DFT results

Compound  Space group  System  Theory  Energy of cleavage [J m-2]
hexagonal indium monosulfide  P63/mmc  sheet, 2 layers thick  PBE+D3(BJ)  0.30